{"formula": "HfCl4(ads) on a-InGaZnO4, OH site density 6.9 /nm²", "case": "coverage 0.86 × 10¹⁴ cm⁻², molecular state", "xc": "r2SCAN+rVV10", "remark": "one small patch, and a learned potential made the glass; the surface is metastable, as it has a lower form; a bond of the surface opens", "Bader net charge on the adsorbed molecule or its fragments [e]": -0.19, "adsorbate-induced shift of the vacuum level [eV]": 1.43}
{"formula": "methylated a-SiO2 representing SiOCH, with surface densities of 2.8 nm⁻² for Si-CH3 and 1.4 nm⁻² for OH", "case": "pinacolborane adsorbed, 1.45 nm² slab cell, gas phase at 10 Pa", "xc": "transition-state theory on optB88-vdW//r2SCAN+rVV10", "remark": "not checked against measurements; one patch of a glass that a learned potential made; the slab may have a lower form", "log10(equilibrium coverage) of the molecularly adsorbed species at 250 °C, as a fraction of sites and with reactions neglected": -4.8}
{"formula": "bare Ru(0001)", "case": "reaction MoCl5 → MoCl4* + Cl* at a full inhibitor layer of ethanol (bound by EtOH → C2H5O* + ½ H2; 5.7 per nm²), less one molecule per cell,, 1.57 nm² cell", "xc": "r2SCAN+rVV10", "remark": "not checked against measurements; the inhibitors move aside, over an unknown barrier", "energy of the adsorbed products relative to the separated reactants [eV]": -4.53}
{"formula": "parallel-stacked bilayer MoSe2 along the AbA BcB → AbA CaC sliding path", "case": "in-plane lattice strained +2% along both axes, site letters run upward, cations lowercase and anions uppercase", "xc": "LDA", "remark": "not checked against measurements", "fixed lattice constant (a = (1 + ε)a_monolayer at the applied strain ε) [Å]": 3.309, "change in the vacuum-to-vacuum electric potential difference, top minus bottom [mV]": 159.1, "switchable 2D polarisation (half the magnitude of the change in vertical dipole per unit area) [pC/m]": 0.704, "interlayer slip barrier [meV per unit cell]": 22.75, "energy barrier per unit area for interlayer sliding [meV/Å²]": 2.399, "theoretical shear strength for interlayer slip [MPa]": 643}
{"formula": "Br-terminated Si(100)-(2×1) (one Br per dimer atom)", "case": "one impact of a neutral 15 eV Ar atom, incident along the normal, on a line that passes 0.93 Å from Br 2.1 Å above the top and 0.70 Å from Si at the top, slab at 0 K, depths below the host's highest atom, negative above it", "xc": "r2SCAN molecular dynamics", "remark": "one trajectory, not a mean", "lattice kinetic energy of the slab at time 180.4 fs [eV]": 3.91, "lattice kinetic energy of the slab at time 516.4 fs [eV]": 2.47}
{"formula": "Mo(110) surface reaction step Zn(C2H5)(s) + MoO2I2(s) → Zn(C2H5)I(s) + MoO2I(s), with (s) denoting an adsorbed surface species", "xc": "harmonic transition-state theory on r2SCAN+rVV10//rev-vdW-DF2", "remark": "the same calculation in rev-vdW-DF2 missed its lab check on barriers; close to its periodic image, so may depend on the cell's size; no saddle, and the path may rise further; a reactant or product has no intact minimum", "log10 of the forward rate coefficient in s⁻¹ per surface site at 200 °C, for unit coverages of the reactants": 5.1, "log10 of the forward rate coefficient in s⁻¹ per surface site at 300 °C, for unit coverages of the reactants": 6.3, "log10 of the forward rate coefficient in s⁻¹ per surface site at 400 °C, for unit coverages of the reactants": 7.1}
{"formula": "Zr5Sn3", "sg": "P6_3/mcm", "case": "relaxed using the r2SCAN functional", "xc": "LAK + Boltzmann transport with a constant mean free path", "remark": "not checked against measurements", "transverse orbital magnetoresistance Δρ/ρ at Bλ = 100 T nm (averaged over three axes) [%]": 1.8, "transverse orbital magnetoresistance Δρ/ρ at Bλ = 1000 T nm (averaged over three axes) [%]": 44, "ordinary (orbital) longitudinal magnetoresistance averaged over three axes at a field–mean-free-path product of 100 T nm [%]": 0.71, "ordinary (orbital) longitudinal magnetoresistance averaged over three axes at a field–mean-free-path product of 1000 T nm [%]": 14}
{"formula": "clean Ge(100)-p(2×2) with buckled dimers vs. amorphous SiO2 with 4.1 OH/nm²", "case": "initial uptake of SiCl4 with no inhibitor, precursor pressure at the surface 10 Pa", "xc": "transition-state theory on r2SCAN+rVV10 (no better than guessing on published processes)", "remark": "this method missed its lab check on sticking probabilities; first steps on ideal surfaces, not a film's selectivity; one patch of a glass that a learned potential made; the limits are for a further step that takes 1 s or no time; the reference surface relaxed to a lower form; the slab has a lower form; this approach missed its lab check on selectivity; uptake on bare Ge may be too low", "lower bound of the common logarithm of the bare Ge to SiO2 uptake-rate ratio at T = 500 °C": 2.9, "lower bound of the common logarithm of the bare Ge to SiO2 uptake-rate ratio at T = 600 °C": 1.3, "upper limit of log10 selectivity (ratio of uptake rates) for bare Ge over SiO2 at 500 °C": 4.7, "upper limit of log10 selectivity (ratio of uptake rates) for bare Ge over SiO2 at 600 °C": 4.4}
{"formula": "peroxo species hosting self-trapped holes (charge state +2) in amorphous In-Ga-Zn-O (cation composition 1:4:1)", "case": "mean across valence-band-edge sites, εF at the CBM, defect-free film as reference", "xc": "DD-PBE0", "remark": "a learned potential made the glass; not checked against measurements, and a related check on crystals missed", "charged-state formation energy (q = +2) [eV]": 5.09}
{"formula": "a-HfO2 (6.7 OH/nm²)", "case": "surface O atom (bonded to 3 Hf; 3.9 Å below the adsorbate-free surface's top heavy atom) beside intact adsorbed Si(OEt)4, coverage 0.84 × 10¹⁴ cm⁻²", "xc": "r2SCAN+rVV10", "remark": "one small patch, and a learned potential made the glass; a bond of the surface opens", "minimum O–Hf bond length [Å]": 2.02, "longest O-Hf bond distance [Å]": 2.12}
{"formula": "hydrogen-passivated Si0.5Ge0.5(100)-2×1 surface (one H on each dimer atom)", "case": "surface Ge atom (bonded to 3 Si, and to Mo of the adsorbate; level with the adsorbate-free surface's top heavy atom) beside reacted MoO2Cl2 (split into Cl2HMoO (with H from the slab, on Ge) and O (on Si)), coverage 0.82 × 10¹⁴ cm⁻²", "xc": "r2SCAN+rVV10", "remark": "one random arrangement of the alloy; other products may be lower", "minimum Ge–Si bond length [Å]": 2.41, "longest Ge-Si bond distance [Å]": 2.45, "Ge–Mo(ads) bond length [Å]": 2.63}
{"formula": "dissociative electron ionisation of an isolated SiH3SiH molecule giving neutral Si(SiH3), H⁺ and 2 outgoing electrons", "xc": "CCSD(T)//ωB97X-D3(BJ)", "remark": "not checked against measurements", "thermochemical onset at 0 K [eV]": 16.79}
{"formula": "clean W(110) surface", "case": "Mo(CO)6 adsorbed on a full inhibitor layer of trichloro(propyl)silane (bound by Si(nPr)Cl3 → SiC3H7* + 3 Cl*; 1.3 per nm²), lateral cell area: 1.48 nm²", "xc": "r2SCAN+rVV10", "remark": "the adsorbed molecule has taken so much charge that it has all but reacted; the inhibitors move aside, over an unknown barrier", "shortest C–W distance between the molecule and the surface (C in the molecule, W in the surface) [Å]": 2.10, "vertical distance of the precursor's Mo above the undisturbed layer's highest heavy atom [Å]": -1.7, "net charge of the adsorbed molecule by Bader charge analysis [e]": -3.69}
{"formula": "a-Ta2O5 (4.7 OH/nm²)", "case": "reaction O-H* + MoO2Br2 → O-MoO2Br* + HBr, lateral cell area: 1.27 nm²", "xc": "HSE06-D3(BJ)//r2SCAN+rVV10", "remark": "not checked against measurements; one patch of a glass that a learned potential made; the product isn't quite the equation's; the slab has a lower form", "energy of the adsorbed products relative to the separated reactants [eV]": -1.36, "reaction energy from the separated reactants to the separated products [eV]": -1.20}
{"formula": "anatase-phase TiO2 with 1 Ti replaced by In and 1 O replaced by F in a cell of 8 formula units", "case": "lowest arrangement found, stress-free, space group Cmm2, the ideal anatase cell's axes a ≤ b", "xc": "PBEsol", "remark": "not checked against measurements; includes local shifts around the defects", "average polar shift of Ti in the a direction [Å]": 0.000, "average polar displacement of Ti along b [Å]": 0.000, "average Ti polar off-centering along c [Å]": 0.047, "ionic polarization calculated from formal charges [μC cm⁻²]": 4.8}
{"formula": "a free-standing (101) film of 5 cation layers cut from tetragonal (P42/nmc) Hf0.5Zr0.5O2", "case": "indexed on a 3.6 × 3.6 × 5.2 Å cell, Hf and Zr in alternate planes, at -1.5% biaxial strain, bare", "xc": "LDA on r2SCAN+rVV10 geometries", "remark": "not checked against measurements", "specific surface energy (mean of both faces, relative to the equally strained crystal) [J/m^2]": 1.30, "energy with respect to strain-free monoclinic bulk (P21/c) [meV per cation]": 442.2, "E_rel of the parent bulk at equal strain (ref. unstrained bulk m-phase, P21/c) [meV per cation]": 86.5, "vacuum level of the positively polarized surface relative to the negatively polarized surface [eV]": -0.05}